Calculated properties

- antimony oxysulfide (space group No. 12): r2SCAN+rVV10 hole effective mass at 3° from the a axis 0.86 m₀, b-axis hole mass m$_h$,b 1.1 m₀, hole effective mass at 3° from the c* axis 3.9 m₀